Computed values

a-InGaZnO (In:Ga:Zn = 2:2:1), Ga atom (bonded to 4 O; 2.57 Å from the defect) at interstitial H (charge +1; as a hydroxyl; nearest metals Ga at 2.3 Å, Ga at 2.5 Å, Ga at 2.6 Å, In at 2.7 Å and In at 3.5 Å); LAK on r²SCAN geometries (remark: such values missed their lab check; a learned potential made the glass; includes a lasting rearrangement of the glass); ⁷¹Ga QCC (C_Q) 18.1 MHz
surface decomposition of CH3CH2CH2* to CH3CH2CH* + H* on the Si termination of tetragonal-phase MoSi2(112); rev-vdW-DF2 (remark: not checked against measurements); energy change of the surface reaction, each species adsorbed on its own 0.39 eV
gas-phase dissociation Ru(C4H6)(CO)2 → Ru(CO)2 + 1,3-C4H6, ligand: butadiene; ωB97M-V//ωB97X-D3(BJ) (remark: not checked against measurements); bond dissociation energy (BDE) at 0 K 2.69 eV
isolated Lu⁰–Bi⁰ atom pair, lowest electronic state found, the interaction energy over the bare nuclei's repulsion; scalar-relativistic r²SCAN (remark: not checked against measurements); φ(r = 1 Å) 0.00400; φ(r = 1.1 Å) 0.00285